1. trigonal KNaCu2Se2 (potassium sodium copper selenide) [P-3m1, #164]: PBEsol cell volume per atom 21.6 Å3/atom